{"formula": "ordered Cs0.5Rb0.5CaI3", "sg": "#123", "xc": "DFT (PBE)", "remark": "doubtful: it includes the strain energy of another functional's geometry", "formation energy [eV per atom]": -1.69}
{"formula": "LuTi2S4I", "sg": "#123", "xc": "DFT (PBEsol)", "formation energy [eV per atom]": -1.32}